Computed values

| Compound | Space group | Functional | ⟨d<sub>NN</sub>⟩ (I site, 14-fold coordination) [angstrom] |
|---|---|---|---|
| monoclinic BiSbAlS<sub>4</sub>I | Cm, No. 8 | r2SCAN+D3(BJ) | 3.780 |